Within r2SCAN+rVV10, TiC5H5Cl3 (space group #11) is found to have an average partial charge on titanium by Bader partitioning of 1.95 e, an average partial charge on carbon by Bader partitioning of -0.16 e, an average partial charge on hydrogen by Bader partitioning of 0.12 e and an average partial charge on chlorine by Bader partitioning of -0.58 e. Within DFT-r2SCAN, Mg3 Rh3 Sn1 (space group #166) is found to have a Rh-4d N(E_F) per eV per Rh atom of 0.14, a Sn-5s N(E_F) per eV per Sn atom of 0.009 and a Sn-5p N(E_F) per eV per Sn atom of 0.31. SrPdGa4 (space group Cmcm) was studied in DFT-r2SCAN, where its imaginary part of the dielectric constant due to interband transitions at 0.5 eV equals 105, its imaginary part of the dielectric constant due to interband transitions at 0.75 eV equals 66, its imaginary part of the dielectric constant due to interband transitions at 1 eV equals 43, its imaginary part of the dielectric constant due to interband transitions at 1.25 eV equals 44, its imaginary part of the dielectric constant due to interband transitions at 1.5 eV equals 35 and its imaginary part of the dielectric constant due to interband transitions at 2 eV equals 21. RbMgAuS2 (space group Cmme) was studied in r2SCAN+rVV10, where its valence-band separation E_v1 − E_v2 equals 0.35 eV.